monoclinic NaV2O4 (C2/c)
functional: r²SCAN+U
ρ_calc: 3.80 g/cc
ΔE vs. competing phases: 44 meV per atom

orthorhombic La2InSn2 (Immm)
functional: r2SCAN
ρ_calc: 6.88 g/cc
cohesive energy (E_coh): 4.11 eV per atom
total density of states (TDOS) at E_F: 0.504 per eV per atom

orthorhombic LaAgGa2 (Cmcm), treated as non-magnetic
functional: r²SCAN+rVV10
ρ_calc: 7.28 g/cc
cohesive energy (E_coh): 3.90 eV per atom
total density of states (TDOS) at E_F: 0.546 per eV per atom

hexagonal ScNi2H6 (P6/mmm), treated as non-magnetic
functional: r2SCAN
ρ_calc: 4.54 g/cc
cohesive energy (E_coh): 3.34 eV per atom
total density of states (TDOS) at E_F: 0.09 per eV per atom

orthorhombic Y2Ni2Pb (Cmmm)
functional: r2SCAN
ρ_calc: 8.03 g/cc
ΔE vs. competing phases: 24 meV per atom
cohesive energy (E_coh): 4.59 eV per atom
total density of states (TDOS) at E_F: 0.60 per eV per atom

ThPt2B2C (I4/mmm)
functional: r2SCAN
ρ_calc: 13.63 g/cc
ΔE vs. competing phases: 33 meV per atom
cohesive energy (E_coh): 6.93 eV per atom
total density of states (TDOS) at E_F: 0.42 per eV per atom

CsPd2F5 (Imma)
functional: r²SCAN+rVV10
ρ_calc: 5.49 g/cc
ΔE vs. competing phases: 7 meV per atom
cohesive energy (E_coh): 3.66 eV per atom

hexagonal PbF4 (P6222)
functional: r2SCAN
ρ_calc: 7.30 g/cc
cohesive energy (E_coh): 3.25 eV per atom
lab value: PbF4 (I4/mmm): density = 6.7 g/cm³, cohesive energy = 3.02 eV per atom (heats of formation)

orthorhombic ordered Rb0.5K0.5AuTe (Pmma)
functional: r²SCAN+rVV10
ρ_calc: 6.25 g/cc
cohesive energy (E_coh): 3.11 eV per atom

CoMn(BO3)2 (R-3)
functional: r²SCAN+U
ρ_calc: 4.41 g/cc
ΔE vs. competing phases: 8 meV per atom

orthorhombic CaMg9O10 (Cmmm)
functional: r2SCAN
ρ_calc: 3.54 g/cc
ΔE vs. competing phases: 65 meV per atom
cohesive energy (E_coh): 5.23 eV per atom

trigonal TiVCr2C4 (P-3m1)
functional: r2SCAN
ρ_calc: 5.87 g/cc
ΔE vs. competing phases: 107 meV per atom
cohesive energy (E_coh): 6.14 eV per atom
total density of states (TDOS) at E_F: 0.43 per eV per atom

orthorhombic SrMnSbAs (Imm2)
functional: r²SCAN+rVV10
ρ_calc: 5.56 g/cc
ΔE vs. competing phases: -4 meV per atom
cohesive energy (E_coh): 3.70 eV per atom
total density of states (TDOS) at E_F: 0.03 per eV per atom

CaTi2O4-type Fe3O4
functional: r2SCAN
ρ_calc: 5.71 g/cc
ΔE vs. competing phases: 108 meV per atom
cohesive energy (E_coh): 5.15 eV per atom
lab value: Fe3O4 (Fd-3m): density = 5.2 g/cm³ (293 K); Fe3O4 (rhombic): cohesive energy = 4.9518 eV per atom (0 K)

ScZn2Si2 (I4/mmm), no spin
functional: r2SCAN
ρ_calc: 4.74 g/cc
cohesive energy (E_coh): 3.48 eV per atom
total density of states (TDOS) at E_F: 0.37 per eV per atom

orthorhombic MnFeP (Pnma)
functional: r2SCAN
ρ_calc: 6.78 g/cc
ΔE vs. competing phases: 36 meV per atom
cohesive energy (E_coh): 4.26 eV per atom
total density of states (TDOS) at E_F: 0.19 per eV per atom